transition-state theory on rev-vdW-DF2//r²SCAN+rVV10 gives the reaction O-H* + Pt(acac)2 → O-Pt(acac)* + Hacac (first ligand exchange) on hydroxylated α-phase Al2O3(0001) at 15.3 bridging OH per nm² (periodic cell with a 1.37 nm² cross section) (remark: r2SCAN+rVV10 missed its lab check on barriers) a log10 of the rate constant of crossing the barrier in s⁻¹ (from the adsorbed state, 100 °C) of -13.7, a log10 of the rate constant of crossing the barrier in s⁻¹ (from the adsorbed state, 200 °C) of -8.0, a log10 of the rate constant of crossing the barrier in s⁻¹ (from the adsorbed state, 300 °C) of -4.3 and a log10 of the rate constant of crossing the barrier in s⁻¹ (from the adsorbed state, 400 °C) of -1.7.

transition-state theory on RPBE//r²SCAN+rVV10 predicts that the reaction O-SiH2I* + H2O → O-SiH2(OH)* + HI (co-reactant's ligand exchange; following O-H* + SiH2I2 → O-SiH2I* + HI; the grafted Si is bonded to one O of the surface) on amorphous InGaZnO4 with 6.9 OH per nm² (1.16 nm² cell) (remark: r2SCAN+rVV10 missed its lab check on barriers; a higher saddle may lie on the way; a lower path may exist; one patch of a glass that a learned potential made; this method's largest rise lies between other states) has a log10 of the rate constant of crossing the barrier in s⁻¹ (from an intermediate, 100 °C) of 6.0, a log10 of the rate constant of crossing the barrier in s⁻¹ (from an intermediate, 200 °C) of 7.5 and a log10 of the rate constant of crossing the barrier in s⁻¹ (from an intermediate, 300 °C) of 8.6.

transition-state theory on RPBE//r²SCAN+rVV10 predicts that the reaction Ge2H5* → GeH2* + GeH3* (decomposition of an adsorbed fragment; the group's GeH3 moves to a surface Ge atom that is three or more bonds from its site, and its Ge atom bonds to a surface Ge atom that is bonded to its site) at the two atoms of one dimer (Ge-Ge2H5 and Ge-H) on otherwise clean Si(001)-2×1, with its top layer of Ge (2.36 nm² cell) (remark: r2SCAN+rVV10 missed its lab check on barriers; a lower path may exist; other bonds change too; the reference surface relaxed to a lower form) has a log10 of the rate constant of crossing the barrier in s⁻¹ (400 °C) of -1.4.

transition-state theory on HSE06-D3(BJ)//r²SCAN+rVV10 predicts that the reaction GaMe3 → GaMe2* + Me* (dissociative adsorption) on clean, OH-free siloxane surface of α-quartz SiO2(0001) (periodic cell with a 1.44 nm² cross section) (remark: r2SCAN+rVV10 missed its lab check on barriers; may be largely strain) has a log10 of the rate constant of crossing the barrier in s⁻¹ (from the adsorbed state, 300 °C) of -16.1 and a log10 of the rate constant of crossing the barrier in s⁻¹ (from the adsorbed state, 400 °C) of -12.1.

transition-state theory on rev-vdW-DF2//r²SCAN+rVV10 gives the reaction N-H* + Ti(OiPr)4 → N-Ti(OiPr)3* + iPrOH (first ligand exchange) on (NH2 + H)/AlN(10-10) at a coverage of one NH2 on each surface Al and one H on each surface N (periodic cell with a 0.93 nm² cross section) (remark: r2SCAN+rVV10 missed its lab check on barriers; crowded by its periodic images; the products lie above the transition state) a log10 of the rate constant of crossing the barrier in s⁻¹ (from the adsorbed state, 100 °C) of 3.1, a log10 of the rate constant of crossing the barrier in s⁻¹ (from the adsorbed state, 200 °C) of 5.0, a log10 of the rate constant of crossing the barrier in s⁻¹ (from the adsorbed state, 300 °C) of 6.2 and a log10 of the rate constant of crossing the barrier in s⁻¹ (from the adsorbed state, 400 °C) of 7.1.

transition-state theory on r²SCAN+rVV10 predicts that the reaction Ge-H* + AlMe2(OiPr) → Ge-Me* + AlHMe(OiPr) (ligand's swap with surface hydrogen) on Ge(100)-(2×1), with one H on each dimer atom (1.28 nm² cell) (remark: not checked against measurements) has a log10 of the rate constant of crossing the barrier in s⁻¹ (from the adsorbed state, 100 °C) of -3.2, a log10 of the rate constant of crossing the barrier in s⁻¹ (from the adsorbed state, 200 °C) of -0.1, a log10 of the rate constant of crossing the barrier in s⁻¹ (from the adsorbed state, 300 °C) of 2.0 and a log10 of the rate constant of crossing the barrier in s⁻¹ (from the adsorbed state, 400 °C) of 3.5.

transition-state theory on HSE06-D3(BJ)//r²SCAN+rVV10 with a CCSD(T) cluster correction gives the reaction Si-H* + SiH2Me2 → Si-SiHMe2* + H2 (ligand exchange on a hydrogen-ended surface) on H:Si(100)-2×1 with both atoms of every dimer singly terminated (periodic cell with a 1.18 nm² cross section) (remark: not checked against measurements) a log10 of the rate constant of crossing the barrier in s⁻¹ (from the adsorbed state, 300 °C) of -9.8 and a log10 of the rate constant of crossing the barrier in s⁻¹ (from the adsorbed state, 400 °C) of -6.4.

transition-state theory on r²SCAN+rVV10 predicts that the etch step *Ru + *O → RuO(g) (the Ru is an adatom, and takes O from the terrace) on Ru(10-10) with 1.1 O per nm² on its terrace (0.92 nm² cell) (remark: not checked against measurements; a structure isn't fully relaxed; its electronic state is in doubt; r2SCAN+rVV10's magnetism here may be an artefact; the products lie above the transition state) has a log10 of the rate constant of crossing the barrier in s⁻¹ (25 °C) of 0.3, a log10 of the rate constant of crossing the barrier in s⁻¹ (250 °C) of 5.8 and a log10 of the rate constant of crossing the barrier in s⁻¹ (600 °C) of 8.7.

transition-state theory on r²SCAN+rVV10 gives the reaction Cl* + H* → HCl (ligand's removal by adsorbed hydrogen; following HCl → Cl* + H*) on Al(111) surface, no adsorbates or surface termination groups (1.10 nm² slab cell) (remark: not checked against measurements) a log10 of the rate constant of crossing the barrier in s⁻¹ (100 °C) of -2.8, a log10 of the rate constant of crossing the barrier in s⁻¹ (200 °C) of 0.6, a log10 of the rate constant of crossing the barrier in s⁻¹ (300 °C) of 2.8 and a log10 of the rate constant of crossing the barrier in s⁻¹ (400 °C) of 4.4.

transition-state theory on RPBE//r²SCAN+rVV10 gives the etch step *RuF + *F → RuF2(g) (the Ru is an adatom, and takes F from the terrace) on RuAl(110) with 4.0 F per nm² on its terrace (1.00 nm² cell) (remark: not checked against measurements; its electronic state is in doubt; r2SCAN+rVV10's magnetism here may be an artefact; the products lie above the transition state) a log10 of the rate constant of crossing the barrier in s⁻¹ (25 °C) of -4.9, a log10 of the rate constant of crossing the barrier in s⁻¹ (250 °C) of 2.9 and a log10 of the rate constant of crossing the barrier in s⁻¹ (600 °C) of 7.0.

transition-state theory on r²SCAN+rVV10 predicts that the etch step *AsH2 + *AsH → *As + AsH3(g) (AsH3 forming from AsH2 and a neighbouring AsH; once the site has reacted with 3 HBr) on clean (110) facet of GaAs (periodic slab with a lateral area of 1.35 nm²) (remark: not checked against measurements; the initial surface may have a lower form; the products lie above the transition state) has a log10 of the rate constant of crossing the barrier in s⁻¹ (25 °C) of 4.5, a log10 of the rate constant of crossing the barrier in s⁻¹ (250 °C) of 7.9 and a log10 of the rate constant of crossing the barrier in s⁻¹ (600 °C) of 9.7.

transition-state theory on RPBE//r²SCAN+rVV10 predicts that the etch step (*N)2(*NH)SiH + HCl(g) → (*N)2(*NH)SiCl + H2(g) (HCl replacing H) on β-Si3N4(0001) with 6.0 NH2 and 6.0 NH per nm² (1.50 nm² cell) (remark: r2SCAN+rVV10 missed its lab check on barriers; a higher saddle may lie on the way; a proton is already shared or passed in the adsorbed state) has a log10 of the rate constant of crossing the barrier in s⁻¹ (from the adsorbed state, 25 °C) of -15.9, a log10 of the rate constant of crossing the barrier in s⁻¹ (from the adsorbed state, 250 °C) of -3.3 and a log10 of the rate constant of crossing the barrier in s⁻¹ (from the adsorbed state, 600 °C) of 3.5.

transition-state theory on r²SCAN+rVV10 predicts that the reaction AlMe2(OiPr) → AlMe(OiPr)* + Me* (dissociative adsorption) on Cu(111) surface, no adsorbates or surface termination groups (0.88 nm² slab cell) (remark: this method missed its lab check on barriers) has a log10 of the rate constant of crossing the barrier in s⁻¹ (from the adsorbed state, 100 °C) of 8.4, a log10 of the rate constant of crossing the barrier in s⁻¹ (from the adsorbed state, 200 °C) of 9.3, a log10 of the rate constant of crossing the barrier in s⁻¹ (from the adsorbed state, 300 °C) of 9.9 and a log10 of the rate constant of crossing the barrier in s⁻¹ (from the adsorbed state, 400 °C) of 10.3.

transition-state theory on rev-vdW-DF2//r²SCAN+rVV10 predicts that the etch step (*NH)2(*O)Si(OH) + H2O(g) + H2O(g) → (*NH)(*O)Si(OH)2 + *NH2 + H2O(g) (H2O breaking the Si-N back bond, with a second H2O as the proton's relay) on amorphous Si2N2O with 1.7 NH2, 3.4 OH and 3.4 NH per nm² (at the Si that starts bonded to O at 1.62, O at 1.66, N at 1.70 and N at 1.73 Å, whose 1.73 Å bond breaks, 1.18 nm² cell) (remark: r2SCAN+rVV10 missed its lab check on barriers; its edge-sharing tetrahedra may be unusually reactive; one patch of a glass that a learned potential made; one site of one small amorphous model; the surface is metastable, as it has a lower form) has a log10 of the rate constant of crossing the barrier in s⁻¹ (from the adsorbed state, 25 °C) of -9.7, a log10 of the rate constant of crossing the barrier in s⁻¹ (from the adsorbed state, 250 °C) of -1.0 and a log10 of the rate constant of crossing the barrier in s⁻¹ (from the adsorbed state, 600 °C) of 3.6.

transition-state theory on HSE06-D3(BJ)//r²SCAN+rVV10 gives the ligand transfer O* + COF2 → O-COF* + F*, which hands F to a top Y atom (originally bonded to 5 O) on clean Y2O3(111) surface of the bixbyite phase (lateral cell area of 1.94 nm²) (remark: not checked against measurements; a higher saddle may lie on the way; the saddle covers only a later part of the step) a log10 of the rate constant of crossing the barrier in s⁻¹ (from the adsorbed state, 150 °C) of 3.7, a log10 of the rate constant of crossing the barrier in s⁻¹ (from the adsorbed state, 250 °C) of 5.6 and a log10 of the rate constant of crossing the barrier in s⁻¹ (from the adsorbed state, 350 °C) of 6.9.

transition-state theory on r²SCAN+rVV10 gives the ligand transfer O* + SiF4 → O-SiF3* + F*, which hands F to a top Hf atom (originally bonded to 6 O) on clean monoclinic HfO2(-111) surface (lateral cell area of 1.31 nm²) (remark: not checked against measurements; a higher saddle may lie on the way; the saddle covers only a later part of the step) a log10 of the rate constant of crossing the barrier in s⁻¹ (from the adsorbed state, 150 °C) of 11.7, a log10 of the rate constant of crossing the barrier in s⁻¹ (from the adsorbed state, 250 °C) of 12.0 and a log10 of the rate constant of crossing the barrier in s⁻¹ (from the adsorbed state, 350 °C) of 12.2.

transition-state theory on r²SCAN+rVV10 gives the reaction SiH(NMe2)3 → SiH(NMe2)2* + NMe2* (dissociative adsorption) on bare TiO2(101) in the anatase structure (periodic cell with a 1.16 nm² cross section) (remark: this method missed its lab check on barriers) a log10 of the rate constant of crossing the barrier in s⁻¹ (from the adsorbed state, 100 °C) of 3.2, a log10 of the rate constant of crossing the barrier in s⁻¹ (from the adsorbed state, 200 °C) of 5.2, a log10 of the rate constant of crossing the barrier in s⁻¹ (from the adsorbed state, 300 °C) of 6.4 and a log10 of the rate constant of crossing the barrier in s⁻¹ (from the adsorbed state, 400 °C) of 7.3.